DFT results

Q: What does r2SCAN+rVV10 and HSE06 give for KCuUSe₃ (space group Cmcm, no. 63)?
A: The highest LO frequency of the IR-active modes is 224 cm⁻¹.

Q: What does r2SCAN and r2SCAN+rVV10 give for InSb2S4Cl (space group C2/m)?
A: The highest LO frequency of the IR-active modes is 348 cm⁻¹.

Q: What does PBEsol+U give for MgNi2O4 (space group I41/a)?
A: The highest LO frequency of the IR-active modes is 670 cm⁻¹.

Q: What does r²SCAN give for MgTe₆O₁₃ (space group R3̄, no. 148)?
A: The highest LO frequency of the IR-active modes is 808 cm⁻¹.

Task: estimate the PBEsol+U result for Na5OsO6 (space group C2/m).
Answer: highest LO frequency of the IR-active modes 696 cm⁻¹

Task: estimate the r²SCAN result for Li₅Pt₂H₉ (space group I4/mcm, no. 140).
Answer: highest LO frequency of the IR-active modes 2113 cm⁻¹

Q: What does r2SCAN+U and HSE06 give for FeTaO₄ (space group P2/c, no. 13)?
A: The highest LO frequency of the IR-active modes is 828 cm⁻¹.

Q: What does r2SCAN and HSE06 give for PdGeTeO₆ (space group P3̄1c, no. 163)?
A: The highest LO frequency of the IR-active modes is 732 cm⁻¹.

Task: estimate the r²SCAN result for SrAu₂O₄ (space group I4₁/a, no. 88).
Answer: highest LO frequency of the IR-active modes 674 cm⁻¹

Q: What does r2SCAN and HSE06 give for BaRu2O6 (space group Pbam)?
A: The highest LO frequency of the IR-active modes is 816 cm⁻¹.

Task: estimate the r²SCAN result for Zn₂GeSe₄ (space group I4̄, no. 82).
Answer: highest LO frequency of the IR-active modes 299 cm⁻¹

Q: What does r2SCAN+U and HSE06 give for NiScAlO4 (space group Imma)?
A: The highest LO frequency of the IR-active modes is 809 cm⁻¹.